First-principles data

We ran PBEsol ΔSCF on r2SCAN+rVV10 geometries on a surface Si atom (bonded to 3 N, and to N of the adsorbate; 0.4 Å below the adsorbate-free surface's top heavy atom) beside intact adsorbed NF3 on bare β-Si3N4(0001) (coverage 0.67 per nm²) (remark: its lab check passed, but had no case like this; the surface is metastable, as it has a lower form; at best metastable, as a reacted form is lower) and found that its Si 2p3/2 binding energy (referenced to the vacuum level of the adsorbate-free surface, calibrated to one measured line) is 107.30 eV and its Si 2p3/2 binding energy shift relative to the substrate peak is 0.57 eV. We ran HSE06 ΔSCF on r2SCAN+rVV10 geometries on a surface Si atom (bonded to 2 Si and Ge, and to O of the adsorbate; 3.5 Å below the adsorbate-free surface's top heavy atom) beside reacted H2O2 (split into 2 × OH (on Si)) on Si0.5Ge0.5(100)-(2×1), with one Cl on each dimer atom (coverage 0.82 per nm²) (remark: one random arrangement of the alloy; other products may be lower) and found that its Si 2p3/2 binding energy (referenced to the vacuum level of the adsorbate-free surface, calibrated to one measured line) is 106.26 eV and its Si 2p3/2 binding energy shift relative to the substrate peak is 0.83 eV. When a Si atom (bonded to C and 3 Cl, and to O of the surface) of intact adsorbed SiMeCl3 on (-111)-oriented monoclinic HfO2 after surface hydroxylation (2.3 × 10¹⁴ terminal and 2.3 × 10¹⁴ bridging OH groups/cm²) (θ = 0.76 nm⁻²) is calculated with r2SCAN ΔSCF on r2SCAN+rVV10 geometries (remark: its lab check passed, but had no case like this; at best metastable, as a reacted form is lower), the Si 2p3/2 binding energy (referenced to the vacuum level of the adsorbate-free surface, calibrated to one measured line) is 108.15 eV. When a surface Si atom (bonded to 3 Si, and to Cl of the adsorbate; 2.7 Å below the adsorbate-free surface's top heavy atom) beside reacted ClF3 (split into Cl (on Si), 2 × F (on Si) and Cl2FSi (with Cl2Si from the slab, with no bond to the surface)) on (111) face of silicon whose topmost atoms each carry a single chlorine atom (θ = 0.87 nm⁻²) is calculated with PBEsol ΔSCF on r2SCAN+rVV10 geometries (remark: other products may be lower), the Si 2p3/2 binding energy (referenced to the vacuum level of the adsorbate-free surface, calibrated to one measured line) is 105.77 eV and the Si 2p3/2 binding energy shift relative to the substrate peak is 0.64 eV. We ran PBEsol ΔSCF on r2SCAN+rVV10 geometries on a surface Si atom (bonded to 4 O, and to O of the adsorbate; 1.5 Å below the adsorbate-free surface's top heavy atom) beside intact adsorbed Si(OEt)4 on dried amorphous SiO2, with strained, exposed Si and 1.4 free OH per nm² (coverage 0.69 per nm²) (remark: its lab check passed, but had no case like this; one small patch, and a learned potential made the glass; the surface is metastable, as it has a lower form; at best metastable, as a reacted form is lower) and found that its Si 2p3/2 binding energy (referenced to the vacuum level of the adsorbate-free surface, calibrated to one measured line) is 109.16 eV and its Si 2p3/2 binding energy shift relative to the substrate peak is 0.59 eV.